First-principles data

Ni2In-type Mg2Ge
functional: DFT-PBEsol
net magnetic moment μ: 0.00 μ_B/atom